Computed values

According to r²SCAN, In1 N2 Zn7 (P4/mmm) (on the lattice of Mn7InN2) (remark: doubtful) has a density of states within about 0.2 eV of the Fermi level of 0.220 states/eV per atom.